Crystal & Space group & System & Theory & Remark & Result \\
\hline
gas-phase reaction GaCl2I → GaCl2 + I & - & - & a collision-limit estimate on r2SCAN-D4//PBE0-D3(BJ) & not checked against measurements & log10 of an upper bound on the high-pressure rate constant in s⁻¹ at 200 °C -13.6; log10 of an upper bound on the high-pressure rate constant in s⁻¹ at 300 °C -8.3; log10 of an upper bound on the high-pressure rate constant in s⁻¹ at 400 °C -4.6 \\
wurtzite gallium nitride & - & gold atom occupying a gallium lattice site (Au$_{\mathrm{Ga}}$), spin magnetic moments of 3 and 2 μB in charge states +1 and 0, respectively & hybrid DFT (HSE06) & such values missed their lab check & full width at half maximum of the emission band at 0 K for electron capture at charge +1 0.31 eV \\
hexagonal La2O3 & P-3m1 & interstitial Co, in the lowest form on its migration path & DFT (r2SCAN) & a rival form or path lies close; the supercell may bias an open shell's anisotropy; not checked against measurements & algebraically smallest eigenvalue of P$_{ij}$, the elastic dipole tensor, in the 0 charge state (positive if the crystal expands) 13.2 eV; intermediate eigenvalue of the elastic dipole tensor in charge state 0 (positive for lattice expansion) 15.7 eV; P$_1$ in the 0 charge state (elastic dipole principal values ordered P$_1$ ≥ P$_2$ ≥ P$_3$, positive for dilatation of the crystal) 20.3 eV \\
gas-phase ion-pair dissociation e⁻ + BH$_2$(NCO) → BH(NCO)⁺ + H⁻ + e⁻ & - & - & ωB97M-V//ωB97X-D3(BJ) & not checked against measurements & 0 K thermochemical limit for the reaction 10.46 eV \\
amorphous TiO2 with 4.1 OH per nm² & - & reaction O-H* + Ru(tmm)(CO)3 → O-Ru(CO)3(tmm·H)* (Ru(tmm)(CO)3 = tricarbonyl(trimethylenemethane)ruthenium) at a full inhibitor layer of butanethiol (bound by BuSH + OH* → C4H9S* + H2O; 2.7 per nm²), less one molecule per cell,, 1.46 nm² cell & HSE06-D3(BJ)//r2SCAN+rVV10 & not checked against measurements; one patch of a glass that a learned potential made & E$_{TS}$ relative to the separated reactants 0.44 eV; energy barrier with respect to the adsorbed state 1.13 eV; ΔE$_{TS}$, inhibited minus uninhibited surface, each at its best site 0.22 eV; ΔE$_r$ for forming the adsorbed products from the non-interacting reactants -0.91 eV \\
amorphous InGaZnO$_4$ & - & O atom (neighbours Ga at 1.78 Å (which has 3 O), Zn at 1.94 Å (5 O), Zn at 2.05 Å (6 O); 2.83 Å from the defect) at an O vacancy (charge +1; the missing O was bonded to 1 In, 1 Ga and 2 Zn; nearest metals Ga at 1.9 Å, Zn at 2.2 Å, Zn at 2.3 Å, In at 2.5 Å and Zn at 3.3 Å) & LAK on r2SCAN geometries & not checked against measurements; a learned potential made the glass; it may ionize in a larger cell; this form is never the stable one in HSE06 & ¹⁷O a$_{iso}$ -46.0 MHz; smallest-magnitude ¹⁷O A-tensor principal component -36.3 MHz; oxygen-17 principal hyperfine parameter A of intermediate magnitude -36.6 MHz; ¹⁷O hyperfine principal value (largest in magnitude) -65.2 MHz \\
isolated system of one neutral sulfur atom and one neutral zinc atom & - & lowest-energy electronic solution found, head-on encounter, energy as E$_{CM}$ & scalar-relativistic LDA & not checked against measurements & closest-approach distance at 1000 eV 0.4869 Å; closest-approach distance at 3000 eV 0.3246 Å \\
RuO(OH)* dissociation into RuO* and OH* on Ru(0001) & - & - & rev-vdW-DF2 & this method missed its lab check & E$_a$ from the adsorbed reactant 0.72 eV \\
reaction CN* → C* + N* on Si-terminated C49-TiSi2(021) (axes a < c < b) & - & - & optB88-vdW//rev-vdW-DF2 & the same calculation in rev-vdW-DF2 missed its lab check & E$_a$ from the adsorbed reactant 0.62 eV \\
α-cristobalite SiO$_2$(101) surface with 4.9 single silanol groups per nm² & - & surface O atom (bonded to Si, and to Hf of the adsorbate; 0.3 Å below the adsorbate-free surface's top heavy atom) beside the adsorbed product of the step O-HfCl3* + tBuOH → O-HfCl2(OtBu)* + HCl (earlier: HfCl4 binds at O-H and loses Cl as HCl), areal coverage of 0.61 per square nanometer & HSE06 ΔSCF on r2SCAN+rVV10 geometries & its lab check passed, but had no case like this; the product may have lower forms & oxygen 1s ionisation energy referred to the adsorbate-free surface's vacuum level after calibration against a single measured line 537.10 eV; O 1s relative binding energy (substrate line set to zero) -0.85 eV \\
Si-substituted InAs (F-43m, 3.12% Si occupancy on the As site, 5.6×10²⁰ cm⁻³) & - & periodic dopant array, charge state q = 0, cell fixed to the undoped r2SCAN+rVV10 lattice, no SOC & HSE06 on r2SCAN geometries & not checked against measurements & impurity scattering potential for holes (rms matrix element times cell volume) at q = 0.52 Å⁻¹ and 0.24 eV from the valence band edge 74 eV Å³ \\
gaseous Co(SiCl3)(tmeda)Cl & - & tmeda: tetramethylethylenediamine & ωB97X-D3(BJ) & - & electric dipole moment 10 D \\
HCl-induced splitting of MoO$_2$(OH)-OMoO$_2$OH (MoO$_3$ model cluster) at its Mo–O bond under aqueous conditions & - & with 3 extra waters treated explicitly, 1 mol L⁻¹ preassembled etchant, metal first coordinates the incoming group & B3LYP-D4/C-PCM & this method missed its lab check; the metal has fewer neighbors than in many solids, so may react far more easily than its film; the metal may hold too few waters; ωB97M-V's barriers on metals are below measured ones; forms with a further bridge, which can be much lower, were left out & free energy difference at 25 °C between the two points that fix the ωB97M-V barrier (upper minus lower) 84.2 kJ/mol \\
single Sb atom on free-standing monolayer 1H-MoS$_2$ with a single Mo vacancy & - & - & RPBE on r2SCAN+rVV10 geometries & the same calculation in r2SCAN+rVV10 missed its lab check & −ΔE$_{ads}$ at the most stable site, relative to the free atom 3.37 eV; energy of the transition state for crossing the sheet, with the free atom as zero -1.01 eV; energy at the most stable site relative to an adatom on the pristine sheet -3.57 eV; transition-state energy of through-layer migration, adatom on the pristine layer as reference -1.21 eV \\
monoclinic (P21/c) Hf0.5Zr0.5O2 with Sc on 6.25% of the cation sites and compensating vacancies on 1.56% of the O sites & - & clamped to the polar phase's (111) plane at 0% biaxial strain, in its own lowest orientation, one quasi-random Hf15Zr15Sc2O63 cell & r2SCAN+rVV10 & not checked against measurements; the monoclinic phase is strongly distorted & shortest pseudocubic lattice parameter 5.071 Å; pseudocubic lattice parameter b$_{pc}$, with a$_{pc}$ ≤ b$_{pc}$ ≤ c$_{pc}$ 5.176 Å; longest pseudocubic lattice parameter 5.378 Å \\
silver & Fm$\bar{3}$m & freestanding NW (wire axis ∥ [111], D = 0.98 nm), 31-atom repeat unit, axial transport at 300 K & PBEsol on rescaled r2SCAN geometries & not checked against measurements & ballistic conductance at -0.2 eV relative to the Fermi level 3.51 G₀; ballistic conductance at -0.1 eV relative to the Fermi level 6.01 G₀; ballistic conductance at +0.1 eV relative to the Fermi level 5.05 G₀; ballistic conductance at +0.2 eV relative to the Fermi level 5.65 G₀ \\